DFT results

Within HISS, IrCuZn6 [No. 25] is found to have an average DOS within approximately ±0.4 eV of the Fermi level of 0.226 states/eV per atom.
Within GGA-PBEsol, a neutral germanium monovacancy in SrRhGeSi2 [No. 107] (25 atoms per supercell) is found to have an average DOS within approximately ±0.4 eV of the Fermi level of 0.416 states/eV per atom.
Au5Ag6In3 [No. 156] was studied in HSE, where its average DOS within approximately ±0.4 eV of the Fermi level equals 0.230 states/eV per atom.
Within HISS, Sr4GaSi3 [No. 25] (remark: doubtful: the average over energy may be far from the value at the Fermi level itself, and can even change the other way) is found to have an average DOS within approximately ±0.4 eV of the Fermi level of 0.233 states/eV per atom.
Within GGA-PBEsol, a neutral K vacancy in K2NbRuO6 [Fm-3m] (30-atom cell) is found to have an average DOS within approximately ±0.4 eV of the Fermi level of 0.445 states/eV per atom.
Within optB88-vdW, an indium substitutional on gallium (4-fold site) in BaAu2Ga2 [No. 129] (substitution level 1/16) is found to have an average DOS within approximately ±0.4 eV of the Fermi level of 0.537 states/eV per atom.
Neutral aluminum on the platinum site in Ru2Pt2NiAl5 [No. 123] (40 atoms per supercell) was studied in WC, where its average DOS within approximately ±0.4 eV of the Fermi level equals 0.390 states/eV per atom.
HfW2MoSi8 [No. 69] was studied in rMS-RPBEl, where its average DOS within approximately ±0.4 eV of the Fermi level equals 0.285 states/eV per atom.
Within HSE, Si8C2Sn5Ge [No. 38] is found to have an average DOS within approximately ±0.4 eV of the Fermi level of 0.093 states/eV per atom.
Within HSE, neutral interstitial oxygen in Pt2Al [No. 139] (27 atoms per supercell) is found to have an average DOS within approximately ±0.4 eV of the Fermi level of 0.271 states/eV per atom.
Within r2SCAN+rVV10, a manganese substitutional on nickel in Nb3NiS6 [No. 182] (substitution level 1/4) is found to have an average DOS within approximately ±0.4 eV of the Fermi level of 0.388 states/eV per atom, a spin polarisation in the vicinity of the Fermi level of 19.17 %, a net μ_spin per cell of 9.168 μ_B and a largest local spin magnetic moment μ_spin of 4.208 μ_B.
Within vdW-DF-cx, neutral vanadium on the tungsten site in W2VSnS8 [No. 44] (24 atoms per supercell) is found to have an average DOS within approximately ±0.4 eV of the Fermi level of 0.369 states/eV per atom, a spin polarisation in the vicinity of the Fermi level of 17.17 %, a net μ_spin per cell of 2.123 μ_B and a largest local spin magnetic moment μ_spin of 1.085 μ_B.
A neutral silicon monovacancy in PtGaSi [No. 129] (24 atoms per supercell) was studied in GGA-PBEsol, where its average DOS within approximately ±0.4 eV of the Fermi level equals 0.395 states/eV per atom.
A neutral arsenic monovacancy (8-fold site) in Ti2SiAs3 [No. 115] (48 atoms per supercell) was studied in r2SCAN+SOC, where its average DOS within approximately ±0.4 eV of the Fermi level equals 0.340 states/eV per atom.
A neutral native zirconium interstitial in Hf2ZrN [No. 52] (32 atoms per supercell) was studied in r2SCAN+SOC, where its average DOS within approximately ±0.4 eV of the Fermi level equals 0.558 states/eV per atom.
Within rev-vdW-DF2, Ir3Ni4 [No. 139] is found to have an average DOS within approximately ±0.4 eV of the Fermi level of 1.525 states/eV per atom.
Within GGA-PBEsol, neutral gallium on the silver site in Sc2AgGa [No. 225] (32 atoms per supercell) is found to have an average DOS within approximately ±0.4 eV of the Fermi level of 0.805 states/eV per atom.
A neutral nitrogen monovacancy (next to 2 Sc and 4 Zr) in Sc3Zr5N8 [No. 166] (32 atoms per supercell) was studied in r²SCAN, where its average DOS within approximately ±0.4 eV of the Fermi level equals 0.253 states/eV per atom.
Within vdW-DF-cx, Cr2AlC [R3m] is found to have an average DOS within approximately ±0.4 eV of the Fermi level of 0.880 states/eV per atom.
Within r2SCAN+rVV10, neutral interstitial nitrogen in Ca2Au3InAl4 [No. 115] (30 atoms per supercell) is found to have an average DOS within approximately ±0.4 eV of the Fermi level of 0.379 states/eV per atom.
Within HISS, a neutral native phosphorus interstitial in YZrP2 [No. 166] (28 atoms per supercell) is found to have an average DOS within approximately ±0.4 eV of the Fermi level of 0.285 states/eV per atom.
A neutral phosphorus monovacancy in Y6GeP2Se3 [No. 2] (36 atoms per supercell) was studied in r²SCAN, where its average DOS within approximately ±0.4 eV of the Fermi level equals 0.311 states/eV per atom.
A cadmium substitutional on iridium in A15 Cr3Ir (substitution level 1/8) was studied in r2SCAN+rVV10+SOC, where its average DOS within approximately ±0.4 eV of the Fermi level equals 1.212 states/eV per atom.
BaCaCuO3 [No. 2] was studied in rev-vdW-DF2, where its average DOS within approximately ±0.4 eV of the Fermi level equals 0.126 states/eV per atom.
Rh3Ni2 [No. 139] was studied in HSE (remark: doubtful: the cells may be in different spin or electronic states, so their differences needn't come from the stated change), where its average DOS within approximately ±0.4 eV of the Fermi level equals 0.947 states/eV per atom.
Within OFR2, a manganese substitutional on niobium (site 1 of 3) in Nb5Mo [No. 123] (substitution level 1/20) is found to have an average DOS within approximately ±0.4 eV of the Fermi level of 1.125 states/eV per atom.
Within vdW-DF3-opt2, Ta substituting for Nb in NbSn5 [Pmma] (1 in 4) is found to have an average DOS within approximately ±0.4 eV of the Fermi level of 0.487 states/eV per atom.
Within GAM, Si substituting for Sn in Ca3Pd4Sn2 [C2/m] (1 in 8) (remark: doubtful) is found to have an average DOS within approximately ±0.4 eV of the Fermi level of 0.492 states/eV per atom.
W2V2S7Se [No. 156] was studied in rVV10, where its average DOS within approximately ±0.4 eV of the Fermi level equals 0.242 states/eV per atom, its spin polarisation in the vicinity of the Fermi level equals -28.86 % and its largest local spin magnetic moment μ_spin equals 0.783 μ_B.
Within GGA-PBEsol, a zirconium substitutional on titanium in L12 TiRh3 (dopant: Zr, 25%) is found to have an average DOS within approximately ±0.4 eV of the Fermi level of 0.904 states/eV per atom.
Within r²SCAN, a substitutional lithium atom in hexagonal close-packed aluminum (dopant: Li, 6.25%) is found to have an average DOS within approximately ±0.4 eV of the Fermi level of 0.393 states/eV per atom.
Hf2Zr2NbS10 [No. 156] was studied in LDA, where its average DOS within approximately ±0.4 eV of the Fermi level equals 0.232 states/eV per atom.